{"formula": "SnZr4SbN2", "sg": "P-6m2", "xc": "DFT-r2SCAN", "R(450 nm) [%]": 54, "R(550 nm) [%]": 56, "R(633 nm) [%]": 53, "R(650 nm) [%]": 53}
{"formula": "CoB", "sg": "Pnma", "xc": "DFT-r2SCAN", "R(450 nm) [%]": 51, "R(550 nm) [%]": 59, "R(633 nm) [%]": 61, "R(650 nm) [%]": 60}